First-principles data

crystal & case & method & remark & result \\
\hline
amorphous In-Ga-Zn oxide (In:Ga:Zn = 2:3:1) & O atom (of those within 4 Å) whose 1s level changes most at an O vacancy holding two H (charge 0) & DFT (r2SCAN) & such values missed their lab check; a learned potential made the glass; some sites include a lasting rearrangement of the glass & absolute value of C_Q(¹⁷O), averaged over 8 sites 4.01 MHz; 8-site minimum of the magnitude of C_Q = eQV_zz/h for O-17 1.88 MHz; maximum magnitude of the ¹⁷O quadrupolar coupling constant C_Q over 8 sites 5.72 MHz; 1σ dispersion in the magnitude of C_Q (e²qQ/h) for ¹⁷O over 8 sites 1.37 MHz \\
amorphous In-Ga-Zn-O (In:Ga:Zn = 1:4:1) & hydroxyl's O at interstitial H (charge +1) & HSE06 on r2SCAN geometries & such values missed their lab check; a learned potential made the glass; some sites include a lasting rearrangement of the glass & absolute value of C_Q(¹⁷O), averaged over 32 sites 6.05 MHz; 32-site minimum of the magnitude of C_Q = eQV_zz/h for O-17 3.20 MHz; maximum magnitude of the ¹⁷O quadrupolar coupling constant C_Q over 32 sites 7.89 MHz; 1σ dispersion in the magnitude of C_Q (e²qQ/h) for ¹⁷O over 32 sites 1.20 MHz; average absolute quadrupolar coupling constant C_Q of O-17, 7 sites bonded to 2 Ga 6.30 MHz; ¹⁷O NMR quadrupolar coupling magnitude abs(C_Q), averaged over the 6 sites with 1 O–Ga and 1 O–Zn bonds each 6.56 MHz \\